DFT results

Task: estimate the RPBE result for interstitial B at the Σ5 (310)[001] symmetric tilt grain boundary in L12 Al3Sc (one solute atom per 1.06 nm²) (remark: not checked against measurements).
Answer: Rice-Wang change in work of separation per solute atom, solute left in its as-cleaved position (negative if embrittling) 0.34 eV

Q: What does r2SCAN meta-GGA give for interstitial F at the (101) twin boundary in C54 TiSi2 (one solute atom per 0.80 nm², with a the shortest axis and c the longest) (remark: not checked against measurements; the host has moments that may be an artifact)?
A: The Rice-Wang change in work of separation per solute atom, solute left in its as-cleaved position (negative if embrittling) is -3.86 eV, the change in ideal work of separation per area, solute remaining where cleavage leaves it is -0.77 J m⁻² and the segregation energy to the free surface from an interstitial site in bulk TiSi2, solute left where cleavage leaves it (negative if bound) is -4.19 eV.

Task: estimate the r2SCAN meta-GGA result for Cl at the coincidence interface of Ir(111) with Ti-terminated TiN(111) (one solute atom per 1.02 nm², matched at 16:13 surface cells, rotated by 13.9°, TiN strained by 0.8% and 0.8%) (remark: this method missed its lab check; an idealized interface, with no sites tried inside the TiN; the conductor would break within itself first).
Answer: Rice-Wang ΔW_sep per solute, solute retained on the cleaved TiN surface (< 0 embrittling) -6.75 eV and change in interfacial work of separation ΔW_sep per area, solute on the TiN side after fracture -1.06 J m⁻²

Q: What does RPBE give for tungsten substituted for nickel at the (110) twin boundary in MnP-structured NiSi (one solute atom per 0.68 nm²) (remark: not checked against measurements; the fracture surfaces are metastable)?
A: The free-surface minus interface segregation energy per solute atom (Rice-Wang, negative = embrittling), with the most stable site on either fracture surface is 0.16 eV.

Task: estimate the RPBE result for chlorine atom replacing aluminum at the Σ3 [1-10](111) symmetric tilt grain boundary in NiAl of CsCl type (one solute atom per 0.57 nm²) (remark: not checked against measurements).
Answer: Rice-Wang change in work of separation per solute atom, solute left in its as-cleaved position (negative if embrittling) -3.56 eV

Q: What does r2SCAN meta-GGA give for B at the coincidence interface of Rh(111) with bcc Ta(110) (one solute atom per 0.75 nm², matched at 6:5 surface cells, rotated by 19.5°, Ta strained by -0.4% and -2.4%) (remark: this method missed its lab check; an idealized interface, with no sites tried inside the Ta; the host has moments that may be an artifact; the conductor would break within itself first)?
A: The Rice-Wang strengthening energy per solute atom (positive = strengthening, negative = embrittling), solute remaining on the Ta surface is 0.37 eV and the segregation-induced change in ideal work of fracture per unit area, solute ending up on the Ta fracture surface is 0.08 J m⁻².

Q: What does DFT (PBEsol) give for H interstitial solute at the Sigma 3 (112) symmetric tilt grain boundary with [1-10] tilt axis in CsCl-type RuAl (one solute atom per 0.87 nm²) (remark: not checked against measurements)?
A: The free-surface minus interface segregation energy per solute atom (Rice-Wang, negative = embrittling), with the most stable site on either fracture surface is -0.60 eV.

Q: What does r2SCAN meta-GGA give for H at an interstitial site of the Σ5 (310)[001] symmetrical tilt boundary in CsCl-structured IrAl (one solute atom per 0.85 nm²) (remark: not checked against measurements)?
A: The free-surface minus interface segregation energy per solute atom (Rice-Wang, negative = embrittling), with the most stable site on either fracture surface is -0.93 eV, the solute-induced change in work of separation, with the solute at its most stable site on either fracture surface is -0.18 J m⁻² and the free surface segregation energy E_seg (bulk IrAl interstitial reference, solute in its lowest-energy site on either fracture surface, exothermic negative) is -2.55 eV.